Computed values

| Compound | Space group | Method | K_0 [GPa] |
|---|---|---|---|
| La2IrSi3 | Fddd | r²SCAN+rVV10 | 106 |
| hafnium titanium boride HfTi2B6 | R-3m, #166 | r²SCAN | 257 |
| copper technetium oxide CuTcO4 | P3_121, #152 | r²SCAN+U+rVV10 | 15 |
| scandium ruthenium antimonide Sc6RuSb2 | P-62m, #189 | r²SCAN | 81 |
| Co5Pt4 intermetallic | Cmcm, #63 | r²SCAN | 230 |
| Zr(TeO3)2 | P2_1/c, #14 | r²SCAN | 33 |
| CrRh2Ir4 | P-31m | r²SCAN | 301 |
| scandium hafnium nitride Sc3Hf2N5 | C2/m, #12 | r²SCAN | 239 |
| strontium samarium manganese oxide SrSmMnO4 | I4mm, #107 | r²SCAN+U | 151 |
| LuNiAg intermetallic | Cmcm, #63 | r²SCAN | 97 |
| lithium titanium nitride Li2TiN2 | Pmma, #51 | r²SCAN | 113 |
| La4FeIr5 intermetallic | C2/m, #12 | PBEsol | 126 |
| Yb4Al2Sb2Se3 | R-3m, #166 | r²SCAN | 53 |
| Hf16Ti6IrAsO48 | Cmmm, #65 | r²SCAN | 228 |
| barium iridium telluride BaIrTe2 | P4/nmm, #129 | PBEsol | 52 |
| Ru3IrSi4 | R3 | r²SCAN | 197 |